First-principles data

At the r2SCAN level, Ta₃Nb₄Co₆ [#166] shows an E_form of -0.12 eV/atom.